DFT results

- amorphous form of InGaZnO4, In atom (neighbours O at 2.12, 2.13, 2.13, 2.16, 2.28 and 2.35 Å; nearest metal Zn at 2.95 Å; 5.66 Å from the defect) at an O vacancy holding one H (charge 0; as H on metal; the missing O was bonded to 1 Ga and 2 Zn; nearest metals Ga at 1.7 Å, Zn at 2.1 Å, In at 2.6 Å, Zn at 3.0 Å and Zn at 3.4 Å): HSE06 on r²SCAN geometries (remark: a learned potential made the glass; this form is never the stable one in HSE06) N_s↑ − N_s↓ in the atom's PAW sphere 0.002 electrons, p spin population ρ_p inside the atom's PAW sphere 0.000 electrons, local d spin magnetization in the PAW sphere 0.000 electrons